hexagonal TiNbAl in P6_3/mmc, strained +2.4% in shear between [11-20] and [1-100] by MACE-MPA-0 (machine-learned potential) => E(ε) − E(0) 2.199 meV atom⁻¹, shear stress 1.746 GPa